Simulation summary

the gas-phase dissociative electron attachment e⁻ + ZrCl2(NEtMe) → ZrCl2 + NEtMe⁻; ωB97M-V//ωB97X-D3(BJ) (remark: not checked against measurements); thermochemical threshold Eth(0 K) 3.51 eV
gas-phase reaction HN(CH3)2 + cyclo[CH2SiH2CH2SiH2] → CH3N(CH3)SiH2CH2SiH2CH3, second reactant: a molecular model of a carbosilane ring of two Si; surface modeled: a low-k organosilicate; transition-state theory with Eckart tunneling on ωB97M-V//ωB97X-D3(BJ) (remark: not checked against measurements); base-10 logarithm of the high-pressure-limit probability of reaction per collision at 100 °C -19.2; base-10 logarithm of the high-pressure-limit probability of reaction per collision at 200 °C -16.3; base-10 logarithm of the high-pressure-limit probability of reaction per collision at 300 °C -14.4; base-10 logarithm of the high-pressure-limit probability of reaction per collision at 400 °C -13.0
otherwise hydrogen-covered silicon (001)-(2×1) surface, reaction SiH2CH3* + H* → SiH2* + CH4(g) (elimination from an adsorbed fragment; the group's CH3 leaves with the other site's H) at the two atoms of one dimer (Ge-SiH2CH3 and Ge-H), 2.36 nm² cell; RPBE//r²SCAN+rVV10 (remark: not checked against measurements); activation energy barrier (Ea) 2.47 eV
Si(100)-2×1 saturated with one NH2 and one H per dimer (NH2 groups aligned on one side of the row), band of the scissor of NH2 bonded to Si (4 modes per cell) at the reacting site before the step N-H* + MoO2Cl2 → N-MoO2Cl* + HCl, 1.2 nm² cell; r²SCAN+rVV10; harmonic band position averaged over modes with intensities as weights 1568 cm-1; harmonic band position after H → D exchange 1162 cm-1
baddeleyite-type HfO2, N incorporated on the O sublattice neighboring Al incorporated on the Hf sublattice, charge +3, at a 3-fold site of O, C1 symmetry, local vibrational mode: the 2nd highest of 2, an asymmetric O-N-O stretch; HSE06 at r²SCAN's lattice (remark: its lab check passed, but had no case like this); harmonic wavenumber 1078 cm-1
gas-phase oxidative addition IrCp(CO) + H2O → IrHCp(OH)(CO); transition-state theory with Eckart tunneling on ωB97M-V//ωB97X-D3(BJ) (remark: this method missed its lab check on rates; needs a change of spin, so may be far slower; overstated, as the saddle lies below the reactants; may be far slower at low pressure; strong spin-orbit coupling is left out); common logarithm of the limiting high-pressure second-order rate constant in cm³/(molecule·s) at 100 °C via the singlet pathway -11.2; common logarithm of the limiting high-pressure second-order rate constant in cm³/(molecule·s) at 200 °C via the singlet pathway -11.8; common logarithm of the limiting high-pressure second-order rate constant in cm³/(molecule·s) at 300 °C via the singlet pathway -12.1; common logarithm of the limiting high-pressure second-order rate constant in cm³/(molecule·s) at 400 °C via the singlet pathway -12.4
Mo at the Σ5 (310)[001] symmetric tilt grain boundary in fcc Cu, substituting for Cu, 4.95 solute atoms per nm²; DFT (r2SCAN); closest Mo-Cu approach 2.63 Å; molybdenum solute charge by Bader partitioning 0.71 e; expansion normal to the boundary relative to the clean boundary 0.13 Å
W self-adatom at a close-packed step on W(110); transition-state theory on PBEsol with r²SCAN+rVV10's prefactor (remark: the same calculation in r2SCAN+rVV10 missed its lab check on barriers); periphery-diffusion hopping rate per path along the foot of the step at 25 °C 0.0026 s⁻¹; periphery-diffusion hopping rate per path along the foot of the step at 100 °C 2.7 s⁻¹; periphery-diffusion hopping rate per path along the foot of the step at 250 °C 7100 s⁻¹; periphery-diffusion hopping rate per path along the foot of the step at 400 °C 560000 s⁻¹
(0001) Al0.25Ga0.75N capped with Al2O3, N atom (bonded to 3 Ga at 1.97 to 2.02 Å and 1 Al at 2.04 Å; 2.6 Å from the defect's centre; 0.7 Å into the Al0.25Ga0.75N from the interface at the N face (000-1) of Al0.25Ga0.75N) at an O vacancy (charge +2; 1.1 Å into the amorphous Al2O3 from the interface at the N face (000-1) of Al0.25Ga0.75N) in a stack; HSE06 ΔSCF (remark: atoms' shifts narrowly missed their lab check; one small model of the interface; the glass has partly ordered; includes a wider rearrangement of the stack; not converged with the cell's size); N 1s binding energy shift referenced to the average in the interior of defect-free Al0.25Ga0.75N 0.55 eV
surface reaction Ni(C2H5)Cl(ads) + H(ads) → NiCl(ads) + C2H6(ads) on Ni(111); optB88-vdW//rev-vdW-DF2 (remark: the same calculation in rev-vdW-DF2 missed its lab check; the saddle is only one stage's, and another may be higher; DFT didn't follow the whole path); activation barrier with respect to the separately adsorbed reactants 0.47 eV
COH adspecies on the Si termination of NbSi2(10-12); rev-vdW-DF2; total net Bader charge summed over the adsorbate atoms -1.54 e; adsorption-induced work function shift Δφ for a surface area of 1.53 nm² per adsorbate 0.01 eV; ω_max of the adsorbate (harmonic) 3483 cm-1
Si–O bond hydrolysis of SiF3-OH in water, 3 further explicit waters, in pure water, associative path; PBE0-D3(BJ)/SMD//B3LYP-D4 (remark: this method missed its lab check); ΔG_TS4 relative to the sum of the isolated reactants (Si-O scission, T = 25 °C) 23.0 kJ/mol; product-complex free energy at 25 °C, referenced to the free reactants 3.3 kJ/mol
removal of OH from gaseous InCl(OH) to leave InCl; B2GP-PLYP-D3(BJ)//ωB97X-D3(BJ) (remark: not checked against measurements); 0 K bond dissociation energy 1.55 eV
removal of OH from gaseous AlH(OH) to leave AlH; B2GP-PLYP-D3(BJ)//ωB97X-D3(BJ) (remark: not checked against measurements); 0 K bond dissociation energy 4.06 eV
Sn_Si in IrSi(011) (Si termination, depth 4.5 Å), axes b < a < c; RPBE on rescaled rev-vdW-DF2 geometries (remark: the same calculation in rev-vdW-DF2 missed its lab check on pure metals; a whole plane shifted sideways, so it may depend on the slab's size); substitution energy referenced to solid α-Sn and solid Si 1.61 eV
Ru (P63/mmc), Ni on Ru's site at the I2 stacking fault on (0001); DFT (r2SCAN) (remark: this method missed its lab check); change in fault energy per 1% of sites, estimated for a dilute random solid solution -12.9 mJ/m²
amorphous In-Ga oxide (In:Ga = 2:1), Ga atom (bonded to 5 O; 2.55 Å from the defect) at interstitial H (charge +1; as a hydroxyl; nearest metals Ga at 2.4 Å, In at 2.4 Å, Ga at 2.6 Å, Ga at 2.6 Å and In at 2.8 Å); DFT (r2SCAN) (remark: such values missed their lab check; a learned potential made the glass; includes a lasting rearrangement of the glass); C_Q (e²qQ/h) of ⁷¹Ga -24.2 MHz; electric-field-gradient (EFG) asymmetry η 0.19
gaseous TiH2, name: titanium dihydride; CCSD(T)//ωB97X-D3(BJ) (remark: not checked against measurements); VIE 7.68 eV; adiabatic IP (cation undergoes rearrangement) 7.11 eV; vertical electron affinity EA_v 0.55 eV
gaseous CrOF2, name: difluorooxochromium; B2GP-PLYP-D3(BJ)//ωB97X-D3(BJ) (remark: not checked against measurements; spin-contaminated); VIE 12.14 eV; AIE 10.31 eV; vertical electron affinity EA_v 2.01 eV; adiabatic electron affinity EA_ad 2.59 eV
a-InGaZnO (In:Ga:Zn = 2:1:1), O atom (bonded to 4 In; 2.94 Å from the defect) at an O vacancy (charge 0; the missing O was bonded to 2 In and 2 Zn; nearest metals In at 1.3 Å, In at 1.8 Å, Zn at 2.3 Å, Zn at 2.7 Å and Ga at 3.5 Å); DFT (r2SCAN) (remark: not checked against measurements; a learned potential made the glass; includes a lasting rearrangement of the glass; with the core hole its sign may differ); initial-state O 1s core-level binding energy shift relative to the O average in the defect-free film 0.06 eV; initial-state chemical shift of the O 1s XPS binding energy from the same atom's defect-free value -0.01 eV
single Ru adatom on β-Si3N4(0001) with 6.0 Si-H and 6.0 NH per nm², including any reaction with the surface; r²SCAN+rVV10 (remark: this method missed its lab check; it reacts with the surface, and a lower structure may well be missing); E_bind vs. free atom (> 0 if bound) 2.51 eV
adsorbate-free Mo(110), surface Mo atom (bonded to 10 Mo, and to N of the adsorbate; 0.1 Å above the adsorbate-free surface's top heavy atom; one of 2 alike) beside intact adsorbed 1,2,4-triazole, coverage 0.89 per nm²; r²SCAN on r²SCAN+rVV10 geometries; atoms-in-molecules (AIM) charge on Mo in the ground state 0.29 e; QTAIM charge of Mo in the presence of the core hole, including the hole's charge -0.15 e
amorphous In-Ga-Zn oxide (In:Ga:Zn = 2:1:2), In atom (bonded to 6 O; 3.71 Å from the defect) at an O vacancy holding one H (charge +1; as H on metal; the missing O was bonded to 2 In and 2 Zn; nearest metals In at 2.1 Å, In at 2.3 Å, Zn at 2.5 Å, Zn at 3.1 Å and In at 3.7 Å); DFT (r2SCAN) (remark: such values missed their lab check, which had only other elements; a learned potential made the glass); indium-115 quadrupolar coupling C_Q -354 MHz; electric-field-gradient (EFG) asymmetry η 0.73
the aqueous cleavage of the Si-Ge bond of SiH(GeH3)2-GeH3 (a cluster model of SiGe) by HF2⁻, 3 further explicit waters, etchant at 1 mol/L, associative path; ωB97M-V/SMD//B3LYP-D4 (remark: this method missed its lab check; no saddle was found, so a constrained structure stands in for it); ΔE(TS2, Si–Ge cleavage) relative to separated reactants 37.8 kJ/mol